Compound  Space group  System  Functional  Remark  Result
monoclinic ordered Sc0.125Al0.875N  Cm  Mg atom occupying an Al lattice site, ordered-alloy cell, site 2a, N coordination number 4, mean interatomic distance to these N atoms 1.91 Å  r²SCAN with HSE06 band edges + a polaron self-interaction correction  the host's gap may be too narrow; this method missed its lab check  ε(0/1-) − E_v 1.11 eV; E_c − ε(0/1-) 4.24 eV
vanadium occupying one Mo lattice site in 2H-MoS2 (free-standing monolayer, ε_xx = ε_yy = +4%)  -  -  rev-vdW-DF2  such values missed their lab check  ε(0/1-) − E_v 0.45 eV; E_c − ε(0/1-) 0.45 eV; ε(0/-1) vs. vacuum -5.49 eV